Simulation summary

AuO6SbSr2 (C2/m) by PBEsol => V/N 14.2 Å3/atom
BaO3Sn (Pm-3m), pressurized to 12 GPa by rigid-ion Morse (force field) => bulk modulus K 209 GPa; vs expt.: BaO3Sn (cubic, Pm-3m) at ambient pressure: bulk modulus 146 GPa (ceramic)
C17H15AsO4 (P1) by r2SCAN0 => theoretical band gap 4.87 eV
BaLuAgS3 (Cmcm), +1% biaxial strain in the (001) plane by r2SCAN => electron effective mass m* 0.65 mₑ
CoIrRhV (Pmmm) by PBEsol+DMFT => highest long-lived on-site d-electron moment in the paramagnetic (PM) phase 0.207 Bohr magnetons, maximum equal-time d-shell moment 1.824 Bohr magnetons, quasiparticle mass enhancement 1/Z 1.284
Cd2S2Te3Zn3 (Cm) by HSE06 => theoretical minimum direct band gap 1.504 eV
Ag4Sn (C2/m) by HSE06 => ΔEf -0.01 eV atom⁻¹
AsNpTe (P4/nmm) by r2SCAN => net magnetic moment μ 1.18 μ_B/atom